Simulation summary

| Formula | Case | Theory | Remark | Result |
|---|---|---|---|---|
| GaN (hexagonal, P63mc) with 6.25% Zn occupancy on the Ga site (2.7×10²¹ cm⁻³) | without spin-orbit coupling, periodic arrangement of neutral dopant atoms, undoped bulk r2SCAN cell dimensions | r2SCAN | the same calculation in HSE06 missed its lab check | m*_opt along c (rigid-band model of the undoped host at the same hole density) 1.42 m₀; optical mass for E ⊥ c in the rigid-band model of the undoped crystal at matched hole density 1.44 m₀ |
| ZnO (P63mc) with In on 1.39% of the Zn sites (5.9×10²⁰ cm⁻³) | periodic array of neutral dopants, at the undoped r2SCAN lattice, no spin-orbit coupling | TASK on r2SCAN geometries | the same calculation in HSE06 missed its lab check | m_opt,∥c (undoped host, RBA, matched electron concentration) 0.386 m₀; optical effective mass normal to c of the undoped host at the same electron density in the rigid-band approximation 0.404 m₀ |